DFT results

OsPd8Au3Sn12(0 1 1) surface (space group P2/m) by r²SCAN → surface energy γ 0.9 J m⁻²
Ac5AsP4 (space group P63/mmc) by r2SCAN+rVV10 → calculated density 7.00 g/cm3, energy relative to competing phases 40 meV/atom, atomisation energy per atom 5.36 eV atom⁻¹
LuWO4 (space group P2/c) by r2SCAN+U → calculated density 9.93 g/cm3, energy relative to competing phases 9 meV/atom
BaB3P5 (space group P-421m) by PBEsol → average volume per atom 16 A^3/atom
ScInAl2O6(1 1 2) surface (space group Pna21) by r²SCAN → surface energy γ 1.4 J m⁻²
BiAs2PO6 (space group P-1) by r2SCAN+rVV10 → magnetic moment per atom 0.0 μB per atom
Li3V4B10F2 (space group R-3m) by r²SCAN → ΔE_f -1.2 eV atom⁻¹
Li4MoO5(0 1 0) surface (space group P-1) by r2SCAN+U → surface energy γ 0.6 J m⁻²
Zn2V3AsO12 (space group P1) by r²SCAN → average volume per atom 11 A^3/atom
TiSi5O12 (space group P2) by r²SCAN → computed E_gap 5.0 eV
AcAlN2(1 0 0) surface (space group P21/c) by r²SCAN → ionization potential 2.3 eV
Sr5Ti2O9 (space group I4/mmm) by r2SCAN+U → average volume per atom 14 A^3/atom
MgAl2ZrN4 (space group P-3m1), V_{N}⁰ by r²SCAN → vacancy-induced Δμ_tot 0.00 μ_B
Ge8Se7S (space group Cc) by optB86b-vdW → calculated density 5.09 g/cm3, energy relative to competing phases 29 meV/atom
Sc2Se3 (space group Fddd), Sn_{Sc} by the study of a defect in HSE06 (with r2SCAN's lattice and size correction) → defect acceptor ionization energy E_A − E_V calculated with HSE06 0.81 eV, distance of the deepest charge transition level from the closer band edge, calculated with HSE06 0.68 eV, HSE06 depth of the Sn donor level below the CBM 0.79 eV
Tl2SiO5 (space group Pnnm) by r²SCAN → average volume per atom 16 A^3/atom
kotoite-type Cd3(BO3)2 by HSE06 → computed smallest direct gap 3.23 eV
Ta3Al2C (space group P4132), (110) surface by the study of adsorption in HSE06+D4 (starting from r2SCAN's structures) → hydrogen adsorption energy E_ads at the HSE06-D4 level -1.42 eV, nitrogen adsorption energy E_ads at the HSE06-D4 level -2.10 eV, HSE06-D4 adsorption energy of H relative to that of N 0.68 eV
Pt3Sc4GeO14 (space group R-3m), V_{O}⁰ by r²SCAN → vacancy-induced Δμ_tot 0.00 μ_B
Mg2CdZn2S5 (space group P21) by a search for surface states (r2SCAN) (remark: may differ on a face or cut of like energy) → computed extent of unoccupied surface states into the band gap 0.00 eV, computed energy by which filled surface states extend into the bandgap 0.01 eV, computed portion of the bandgap spanned by surface states 0.01 eV
AgGa5Se8 (space group P1) by HSE06 → computed smallest direct gap 1.70 eV, computed band gap including spin-orbit coupling 1.64 eV
CsGa2RuO6 (space group Cmcm) by r2SCAN+rVV10 → largest local moment 1.60 μ_B, volume magnetization μ_0M 0.00 T, E(lowest non-FM order) − E(FM) -73 meV per magnetic atom
Cs8Li5Cu3Te8(1 0 0) surface (space group Pm) by HSE06, as a correction to r2SCAN+rVV10 (remark: about 1.2 eV less on a face of like energy) → HSE06 ionization potential 3.15 eV, hybrid-functional (HSE06) electron affinity at the most stable facet 0.82 eV
WRu2Os (space group Ama2) by r²SCAN → ΔE_f -0.1 eV atom⁻¹